| formula | symmetry | system | method | remark | result |
|---|---|---|---|---|---|
| MoPAs | Cmc21 | -2.25% biaxial strain parallel to (001) | hybrid DFT (HSE06) | - | calculated band gap 0.0 eV |
| ordered NbW0.25Mo0.75 | P4/mmm | - | N12 | - | volume 16 Å³/atom |
| ZrSi2 | P6422 | on the lattice of TaSi2 | HISS+SOC | - | density of states within about 0.2 eV of the Fermi level 0.289 states/eV per atom |
| MgSc2Se2Te2 | P1 | same cell size and shape as MgGa2Se2Te2 | DFT (PBEsol) | without LO-TO splitting | highest zone-center phonon 310 cm-1 |
| SrLaPTe | R3m | - | DFT (PBEsol) | - | calculated band gap 0.7 eV |
| YScNb2O8 | P2 | - | optB86b-vdW | doubtful | hole mass (harmonic mean over directions) 1.968 m_e |
| Pd5AgTe | P4/mmm | - | PET-OMat-S (machine-learned potential) | without LO-TO splitting | highest zone-center phonon 194 cm-1 |
| ordered LiTa0.5Nb0.5O3 | Amm2 | - | vdW-DF2 | - | formation energy -2.9 eV/atom |
| GeGa2O4 | Ama2 | -2% biaxial strain in the (010) plane | DFT (PBEsol) | - | static dielectric constant 11 |
| YGaAl3N5 | Imm2 | - | DFT-LDA | doubtful | hole mass (harmonic mean over directions) 1.191 m_e |
| Y3PtAl3Si2 | P-62m | - | DFT (PBEsol) | - | resistivity at 300 K 51 μΩ cm |
| ScNbV2P2 | I4mm | - | DFT (r2SCAN) | without LO-TO splitting | highest zone-center phonon 391 cm-1 |